DFT results

Task: estimate the transition-state theory on HSE06-D3(BJ)//r2SCAN+rVV10 result for tetrakis(dimethylamido)molybdenum adsorbed on a full inhibitor layer of (dimethylamino)trimethylsilane (bound by SiMe3(NMe2) + H* → SiC3H9* + C2H7N; 2.8 per nm²) on amorphous SiO2 with 4.1 OH per 100 Å² of surface (surface cell area 1.45 nm², p = 10 Pa) (remark: not checked against measurements; one patch of a glass that a learned potential made; the slab has a lower form; with estimated vibrations).
Answer: log10 of the equilibrium fractional coverage by the intact molecule, ignoring reactions (250 °C) -10.0